Q: What does r2SCAN meta-GGA give for Cs4Au2AsBi [Amm2, No. 38]?
A: The cell length a is 7.144 angstrom, the b is 11.55 angstrom and the unit cell dimension c is 7.903 angstrom.

Q: What does HSE06 hybrid DFT give for the (010) surface of K2HgCl4 [C2/m] (10.4 Å film)?
A: The calculated lowest direct bandgap is 4.189 eV.

Q: What does r2SCAN meta-GGA give for La2CuSi2 [C2/m]?
A: The density of states within about 0.2 eV of the Fermi energy is 0.587 states/eV per atom.

Q: What does r2SCAN meta-GGA give for the (001) surface of Sr4RhPt [C2/c] (11.1 Å film)?
A: The density of states within about 0.2 eV of the Fermi energy is 0.532 states/eV per atom.